formula & symmetry & system & experimental value & functional & result \\
\hline
KScNb$_2$O$_6$ & P4/mmm & under an applied pressure of 5 GPa & - & PBE & lattice constant a 3.982 Å; lattice constant c 7.875 Å; density 4.866 g/cm³; mean distance to the nearest neighbour 2.129 Å; shortest distance from Sc to its first shell of neighbours 2.662 Å; longest distance from Sc to its first shell of neighbours 2.816 Å \\
TiVMo$_2$N$_4$ & P$\bar{6}$m2 & - & - & PBEsol & lattice constant a 2.818 Å; lattice constant c 21.89 Å; density 7.650 g/cm³; mean distance to the nearest neighbour 2.112 Å; shortest distance from Ti to its first shell of neighbours 2.152 Å; longest distance from Ti to its first shell of neighbours 2.154 Å \\
Fe$_5$Ni & Cmmm & - & - & PBEsol & lattice constant a 2.812 Å; lattice constant b 3.921 Å; lattice constant c 11.79 Å; density 8.633 g/cm³; mean distance to the nearest neighbour 2.410 Å; shortest distance from Ni to its first shell of neighbours 2.408 Å \\
fcc Ir & Fm-3m & - & a = 3.831 Å (fcc, 293 K), density = 22.65 g/cm³ (native iridium) & r2SCAN & lattice constant a 3.853 Å; density 22.31 g/cm³; mean distance to the nearest neighbour 2.725 Å; shortest distance from Ir to its first shell of neighbours 2.725 Å; longest distance from Ir to its first shell of neighbours 2.725 Å \\